crystal, symmetry, case, theory, calculated largest energy gap near the Fermi level [eV], calculated electronic gap between occupied and empty levels [eV]
GeSi₇, "R3m, no. 160", "P_Ge center, 1/4 substitution", GFN1-xTB (tight binding), 0.340, 0.000